Simulation summary

Compound	Symmetry	Theory	Result
dysprosium iron protactinium oxide DyFe₂PaO₈	I4̄m2	r2SCAN+U	conduction-band density-of-states effective mass 7.2 m_0; electron effective density of states (Nc) at 300 K 4.8e+20 cm⁻³; separation between the lowest conduction band and the next one of the same spin 0.09 eV; valence-band hole effective mass 1.5 m_0; effective hole mass for density of states calculations 2.2 m_0; hole effective density of states (Nv) at 300 K 8.3e+19 cm⁻³
CH4O2N2	P212121	r2SCAN+rVV10	conduction-band density-of-states effective mass 3.9 m_0; electron effective density of states (Nc) at 300 K 1.9e+20 cm⁻³; energy of the next conduction band above the lowest one 0.00 eV; valence-band hole effective mass 4.4 m_0; effective hole mass for density of states calculations 6.5 m_0; hole effective density of states (Nv) at 300 K 4.2e+20 cm⁻³
Hg(AsF$_{6}$)Cl	C2	DFT-r2SCAN	conduction-band density-of-states effective mass 0.67 m_0; electron effective density of states (Nc) at 300 K 1.4e+19 cm⁻³; energy of the next conduction band above the lowest one 3.38 eV; valence-band hole effective mass 5.8 m_0; effective hole mass for density of states calculations 15 m_0; hole effective density of states (Nv) at 300 K 1.5e+21 cm⁻³
Mg$_{2}$InSbO$_{6}$	R3	DFT-r2SCAN	conduction-band density-of-states effective mass 0.33 m_0; electron effective density of states (Nc) at 300 K 4.8e+18 cm⁻³; energy of the next conduction band above the lowest one 3.86 eV; valence-band hole effective mass 4.0 m_0; effective hole mass for density of states calculations 13 m_0; hole effective density of states (Nv) at 300 K 1.2e+21 cm⁻³
Cs$_{2}$Mg(SeO$_{4}$)$_{2}$·6H$_{2}$O	P2$_{1}$/c	DFT-r2SCAN	conduction-band density-of-states effective mass 0.62 m_0; electron effective density of states (Nc) at 300 K 1.2e+19 cm⁻³; energy of the next conduction band above the lowest one 0.49 eV; valence-band hole effective mass 32 m_0; effective hole mass for density of states calculations 18 m_0; hole effective density of states (Nv) at 300 K 2e+21 cm⁻³
TlSmSiSe$_{4}$	P2$_{1}$/m	r2SCAN+rVV10	conduction-band density-of-states effective mass 0.95 m_0; electron effective density of states (Nc) at 300 K 2.3e+19 cm⁻³; energy of the next conduction band above the lowest one 0.36 eV; valence-band hole effective mass 0.93 m_0; effective hole mass for density of states calculations 1.2 m_0; hole effective density of states (Nv) at 300 K 3.3e+19 cm⁻³
RbTc2F11	Ibam	DFT-r2SCAN	conduction-band density-of-states effective mass 25 m_0; electron effective density of states (Nc) at 300 K 3.1e+21 cm⁻³; separation between the lowest conduction band and the next one of the same spin 0.00 eV; effective hole mass for density of states calculations 31 m_0; hole effective density of states (Nv) at 300 K 4.3e+21 cm⁻³; energy offset ΔE to the next same-spin valence band 0.00 eV
barium lanthanum niobium oxide Ba$_{2}$LaNbO$_{6}$	Fm-3m	DFT-r2SCAN	conduction-band density-of-states effective mass 4.1 m_0; electron effective density of states (Nc) at 300 K 2.1e+20 cm⁻³; energy of the next conduction band above the lowest one 0.00 eV; valence-band hole effective mass 2.3 m_0; effective hole mass for density of states calculations 12 m_0; hole effective density of states (Nv) at 300 K 1.1e+21 cm⁻³
MgNi(TeO$_{3}$)$_{2}$	C2/c	r2SCAN+U	conduction-band density-of-states effective mass 3.8 m_0; electron effective density of states (Nc) at 300 K 1.9e+20 cm⁻³; separation between the lowest conduction band and the next one of the same spin 0.01 eV; valence-band hole effective mass 2.7 m_0; effective hole mass for density of states calculations 2.9 m_0; hole effective density of states (Nv) at 300 K 1.3e+20 cm⁻³
TaHS$_{2}$	R3m	r2SCAN+rVV10	conduction-band density-of-states effective mass 2.5 m_0; electron effective density of states (Nc) at 300 K 9.6e+19 cm⁻³; energy of the next conduction band above the lowest one 0.65 eV; valence-band hole effective mass 0.85 m_0; effective hole mass for density of states calculations 3.0 m_0; hole effective density of states (Nv) at 300 K 1.3e+20 cm⁻³
ZnAlPS	R3m	DFT-r2SCAN	conduction-band density-of-states effective mass 0.88 m_0; electron effective density of states (Nc) at 300 K 2.1e+19 cm⁻³; energy of the next conduction band above the lowest one 0.75 eV; valence-band hole effective mass 0.60 m_0; effective hole mass for density of states calculations 1.5 m_0; hole effective density of states (Nv) at 300 K 4.4e+19 cm⁻³
BiCrO3	C2/c	r2SCAN+U	conduction-band density-of-states effective mass 0.41 m_0; electron effective density of states (Nc) at 300 K 6.7e+18 cm⁻³; separation between the lowest conduction band and the next one of the same spin 0.44 eV; valence-band hole effective mass 3.1 m_0; effective hole mass for density of states calculations 3.9 m_0; hole effective density of states (Nv) at 300 K 1.9e+20 cm⁻³
Cs$_{4}$AuHF$_{2}$	P2/m	r2SCAN+rVV10	conduction-band density-of-states effective mass 0.75 m_0; electron effective density of states (Nc) at 300 K 1.6e+19 cm⁻³; energy of the next conduction band above the lowest one 0.55 eV; valence-band hole effective mass 11 m_0; effective hole mass for density of states calculations 7.9 m_0; hole effective density of states (Nv) at 300 K 5.6e+20 cm⁻³
KSnP	R3m	r2SCAN+rVV10	conduction-band density-of-states effective mass 1.3 m_0; electron effective density of states (Nc) at 300 K 3.6e+19 cm⁻³; energy of the next conduction band above the lowest one 1.35 eV; valence-band hole effective mass 0.51 m_0; effective hole mass for density of states calculations 1.9 m_0; hole effective density of states (Nv) at 300 K 6.7e+19 cm⁻³
rubidium sodium zirconium sulfide RbNaZrS$_{3}$	C2/c	r2SCAN+rVV10	conduction-band density-of-states effective mass 3.0 m_0; electron effective density of states (Nc) at 300 K 1.3e+20 cm⁻³; energy of the next conduction band above the lowest one 0.55 eV; valence-band hole effective mass 1.1 m_0; effective hole mass for density of states calculations 1.1 m_0; hole effective density of states (Nv) at 300 K 2.9e+19 cm⁻³
In2GaAlSe6	C2/c	r2SCAN+rVV10	conduction-band density-of-states effective mass 0.30 m_0; electron effective density of states (Nc) at 300 K 4e+18 cm⁻³; energy of the next conduction band above the lowest one 0.00 eV; valence-band hole effective mass 1.4 m_0; effective hole mass for density of states calculations 2.0 m_0; hole effective density of states (Nv) at 300 K 7.2e+19 cm⁻³
Na$_{2}$Cu(SeO$_{4}$)$_{2}$	P-1	DFT-r2SCAN	conduction-band density-of-states effective mass 8.9 m_0; electron effective density of states (Nc) at 300 K 6.7e+20 cm⁻³; separation between the lowest conduction band and the next one of the same spin 2.32 eV; energy separation to the opposite-spin conduction band minimum 1.64 eV; valence-band hole effective mass 13 m_0; effective hole mass for density of states calculations 8.2 m_0
beta-AgI	-	r2SCAN+rVV10	conduction-band density-of-states effective mass 0.20 m_0; electron effective density of states (Nc) at 300 K 2.3e+18 cm⁻³; energy of the next conduction band above the lowest one 1.20 eV; valence-band hole effective mass 1.1 m_0; effective hole mass for density of states calculations 1.7 m_0; hole effective density of states (Nv) at 300 K 5.4e+19 cm⁻³
Nd$_{3}$Ti$_{3}$O$_{8}$Se$_{2}$	P2$_{1}$/m	r2SCAN+U	conduction-band density-of-states effective mass 2.6 m_0; electron effective density of states (Nc) at 300 K 1e+20 cm⁻³; separation between the lowest conduction band and the next one of the same spin 0.01 eV; valence-band hole effective mass 24 m_0; effective hole mass for density of states calculations 8.3 m_0; hole effective density of states (Nv) at 300 K 6e+20 cm⁻³
BaCaB2O5	P21/c	DFT-r2SCAN	conduction-band density-of-states effective mass 0.52 m_0; electron effective density of states (Nc) at 300 K 9.3e+18 cm⁻³; energy of the next conduction band above the lowest one 0.15 eV; valence-band hole effective mass 7.4 m_0; effective hole mass for density of states calculations 9.2 m_0; hole effective density of states (Nv) at 300 K 7e+20 cm⁻³
cerium gallium bromide CeGaBr	P-3m1	r2SCAN+rVV10	conduction-band density-of-states effective mass 1.0 m_0; electron effective density of states (Nc) at 300 K 2.6e+19 cm⁻³; separation between the lowest conduction band and the next one of the same spin 0.06 eV; valence-band hole effective mass 3.0 m_0; effective hole mass for density of states calculations 3.3 m_0; hole effective density of states (Nv) at 300 K 1.5e+20 cm⁻³
Ag2HgI4	P-42m	r2SCAN+rVV10	conduction-band density-of-states effective mass 0.30 m_0; electron effective density of states (Nc) at 300 K 4e+18 cm⁻³; energy of the next conduction band above the lowest one 1.93 eV; valence-band hole effective mass 1.1 m_0; effective hole mass for density of states calculations 2.9 m_0; hole effective density of states (Nv) at 300 K 1.2e+20 cm⁻³
C$_{18}$H$_{30}$N$_{12}$NiO$_{8}$S$_{6}$	P-1	r2SCAN+rVV10	conduction-band density-of-states effective mass 13 m_0; electron effective density of states (Nc) at 300 K 1.2e+21 cm⁻³; energy of the next conduction band above the lowest one 0.47 eV; valence-band hole effective mass 9.5 m_0; effective hole mass for density of states calculations 9.5 m_0; hole effective density of states (Nv) at 300 K 7.3e+20 cm⁻³
actinium beryllium gallium oxide AcBeGaO$_{4}$	I-4	DFT-r2SCAN	conduction-band density-of-states effective mass 0.41 m_0; electron effective density of states (Nc) at 300 K 6.5e+18 cm⁻³; energy of the next conduction band above the lowest one 2.46 eV; valence-band hole effective mass 1.8 m_0; effective hole mass for density of states calculations 4.2 m_0; hole effective density of states (Nv) at 300 K 2.1e+20 cm⁻³
ordered Sn$_{0.5}$Si$_{0.5}$Se$_{2}$	P-42c	r2SCAN+rVV10	conduction-band density-of-states effective mass 0.19 m_0; electron effective density of states (Nc) at 300 K 2e+18 cm⁻³; energy of the next conduction band above the lowest one 1.73 eV; valence-band hole effective mass 2.6 m_0; effective hole mass for density of states calculations 5.4 m_0; hole effective density of states (Nv) at 300 K 3.1e+20 cm⁻³
cerium bismuth iron oxide CeBiFe$_{2}$O$_{6}$	Pc	r2SCAN+U	conduction-band density-of-states effective mass 9.0 m_0; electron effective density of states (Nc) at 300 K 6.8e+20 cm⁻³; separation between the lowest conduction band and the next one of the same spin 0.00 eV; energy separation to the opposite-spin conduction band minimum 0.01 eV; effective hole mass for density of states calculations 26 m_0; hole effective density of states (Nv) at 300 K 3.3e+21 cm⁻³
Rb2Sc2ZrTe6	C2/m	r2SCAN+rVV10	conduction-band density-of-states effective mass 2.1 m_0; electron effective density of states (Nc) at 300 K 7.5e+19 cm⁻³; energy of the next conduction band above the lowest one 0.12 eV; valence-band hole effective mass 0.36 m_0; effective hole mass for density of states calculations 0.99 m_0; hole effective density of states (Nv) at 300 K 2.5e+19 cm⁻³
NaAmPO$_{4}$	P3m1	DFT-r2SCAN	conduction-band density-of-states effective mass 0.26 m_0; electron effective density of states (Nc) at 300 K 3.4e+18 cm⁻³; separation between the lowest conduction band and the next one of the same spin 1.67 eV; energy separation to the opposite-spin conduction band minimum 0.57 eV; valence-band hole effective mass 48 m_0; effective hole mass for density of states calculations 27 m_0
barium copper tungsten oxide Ba$_{2}$CuWO$_{6}$	I4/mmm	DFT-r2SCAN	conduction-band density-of-states effective mass 8.6 m_0; electron effective density of states (Nc) at 300 K 6.4e+20 cm⁻³; separation between the lowest conduction band and the next one of the same spin 1.56 eV; valence-band hole effective mass 1.9 m_0; effective hole mass for density of states calculations 7.9 m_0; hole effective density of states (Nv) at 300 K 5.6e+20 cm⁻³
MgSO$_{4}$·11H$_{2}$O	P-1	r2SCAN+rVV10	conduction-band density-of-states effective mass 0.55 m_0; electron effective density of states (Nc) at 300 K 1e+19 cm⁻³; energy of the next conduction band above the lowest one 0.29 eV; effective hole mass for density of states calculations 20 m_0; hole effective density of states (Nv) at 300 K 2.3e+21 cm⁻³; splitting of the top two valence bands 0.01 eV
potassium thallium bromide K$_{5}$TlBr$_{6}$	C2/m	r2SCAN+rVV10	conduction-band density-of-states effective mass 1.0 m_0; electron effective density of states (Nc) at 300 K 2.7e+19 cm⁻³; energy of the next conduction band above the lowest one 0.48 eV; valence-band hole effective mass 5.4 m_0; effective hole mass for density of states calculations 6.0 m_0; hole effective density of states (Nv) at 300 K 3.7e+20 cm⁻³
Tl2ThCl6	P21/c	r2SCAN+rVV10	conduction-band density-of-states effective mass 9.6 m_0; electron effective density of states (Nc) at 300 K 7.5e+20 cm⁻³; energy of the next conduction band above the lowest one 0.00 eV; valence-band hole effective mass 1.9 m_0; effective hole mass for density of states calculations 2.6 m_0; hole effective density of states (Nv) at 300 K 1.1e+20 cm⁻³